| Formula | System | Functional | Remark | In 1s binding energy shift without final-state effects, relative to the In average in the defect-free film [eV] | ΔE_B(In 1s, initial state) with respect to the same site in the defect-free cell [eV] |
|---|---|---|---|---|---|
| amorphous multicomponent oxide with In, Ga and Zn cations in a mole ratio of 5:1:3 | In atom (bonded to 6 O; 3.23 Å from the defect) at interstitial H (charge -1; as H on metal; nearest metals In at 1.8 Å, In at 2.1 Å, Zn at 2.3 Å, In at 3.2 Å and In at 3.3 Å) | r²SCAN | not checked against measurements; a learned potential made the glass; usually not the lowest form at this charge; includes a lasting rearrangement of the glass; without the cell's charged background, about 0.2 eV higher per unit of positive charge; with the core hole its sign may differ | 0.24 | 0.03 |
| amorphous multicomponent oxide with In, Ga and Zn cations in a mole ratio of 4:2:3 | In atom (bonded to 6 O; 3.52 Å from the defect) at interstitial H (charge -1; as a hydroxyl; nearest metals Zn at 2.4 Å, Ga at 2.5 Å, Zn at 3.0 Å, In at 3.2 Å and Ga at 3.3 Å) | r²SCAN | not checked against measurements; a learned potential made the glass; it may ionize in a larger cell; metals trap two of the electrons, and in HSE06 such forms are almost never as stable as charge +1; includes a lasting rearrangement of the glass; without the cell's charged background, about 0.2 eV higher per unit of positive charge; with the core hole its sign may differ | -0.39 | -0.65 |
| InGaZnO4 quenched into the amorphous state at 3 K ps⁻¹ | In atom (neighbours O at 2.04, 2.16, 2.19, 2.23, 2.24 and 2.63 Å; nearest metal In at 3.22 Å; 2.28 Å from the defect) at interstitial H (charge +1; as a hydroxyl; nearest metals In at 2.3 Å, Zn at 2.4 Å, Zn at 2.4 Å, Ga at 2.7 Å and In at 2.8 Å) | r²SCAN | not checked against measurements; a learned potential made the glass; includes a lasting rearrangement of the glass; without the cell's charged background, about 0.2 eV higher per unit of positive charge; with the core hole its sign may differ | 0.01 | 0.51 |
| amorphous ternary oxide containing indium and zinc in a mole ratio of 5 to 1 | In atom (bonded to 6 O; 2.56 Å from the defect) at interstitial H (charge -1; as a hydroxyl; nearest metals In at 2.4 Å, In at 2.6 Å, In at 2.6 Å, In at 2.9 Å and In at 3.0 Å) | r²SCAN | not checked against measurements; a learned potential made the glass; it may ionize in a larger cell; metals trap two of the electrons, and in HSE06 such forms are almost never as stable as charge +1; includes a lasting rearrangement of the glass; without the cell's charged background, about 0.2 eV higher per unit of positive charge; with the core hole its sign may differ | 0.19 | 0.15 |
| amorphous ternary oxide containing indium and gallium in a mole ratio of 1 to 2 | In atom (bonded to 5 O; 3.15 Å from the defect) at interstitial H (charge -1; as a hydroxyl; nearest metals Ga at 2.3 Å, Ga at 2.6 Å, Ga at 2.7 Å, In at 2.8 Å and Ga at 3.1 Å) | r²SCAN | not checked against measurements; a learned potential made the glass; metals trap two of the electrons, and in HSE06 such forms are almost never as stable as charge +1; includes a lasting rearrangement of the glass; without the cell's charged background, about 0.2 eV higher per unit of positive charge; with the core hole its sign may differ | 0.52 | 0.20 |
| amorphous In2O3 | In atom (bonded to 4 O; 2.75 Å from the defect) at an O vacancy holding two H (charge +2; as one H on metal and a hydroxyl; the missing O was bonded to 4 In; nearest metals In at 1.9 Å, In at 2.2 Å, In at 2.3 Å, In at 2.5 Å and In at 3.7 Å) | r²SCAN | not checked against measurements; a learned potential made the glass; without the cell's charged background, about 0.2 eV higher per unit of positive charge; with the core hole its sign may differ | -0.05 | 0.20 |
| amorphous multicomponent oxide with In, Ga and Zn cations in a mole ratio of 4:1:1 | In atom (bonded to 5 O and 1 H; to 5 O without the defect; 2.23 Å from the defect) at an O vacancy holding one H (charge -1; as H on metal; the missing O was bonded to 4 In; nearest metals In at 1.8 Å, In at 2.0 Å, In at 2.6 Å, In at 2.8 Å and In at 3.4 Å) | r²SCAN | not checked against measurements; a learned potential made the glass; it may ionize in a larger cell; metals trap two of the electrons, and in HSE06 such forms are almost never as stable as charge +1; without the cell's charged background, about 0.2 eV higher per unit of positive charge; with the core hole its sign may differ | 0.01 | 0.15 |
| amorphous multicomponent oxide with In, Ga and Zn cations in a mole ratio of 3:1:1 | In atom (bonded to 4 O and 1 H; to 5 O without the defect; 1.77 Å from the defect) at an O vacancy holding one H (charge -1; as H on metal; the missing O was bonded to 3 In; nearest metals In at 1.8 Å, In at 1.9 Å, In at 2.1 Å, Ga at 3.5 Å and In at 3.7 Å) | r²SCAN | not checked against measurements; a learned potential made the glass; it may ionize in a larger cell; metals trap two of the electrons, and in HSE06 such forms are almost never as stable as charge +1; without the cell's charged background, about 0.2 eV higher per unit of positive charge; with the core hole its sign may differ | 0.36 | 0.29 |